First-principles data

[DFT-r2SCAN] Sc4InGeN2 (No. 187): mean Bader basin volume (Sc) = 10.7 Å³, mean Bader basin volume (In) = 31.1 Å³, mean Bader basin volume (Ge) = 26.4 Å³, mean Bader basin volume (N) = 14.9 Å³
[DFT-r2SCAN] Ba3CaGe2O6 (No. 164): mean Bader charge (Ba) = 1.54 e, mean Bader charge (Ca) = 1.56 e, mean Bader charge (Ge) = 1.15 e, mean Bader charge (O) = -1.41 e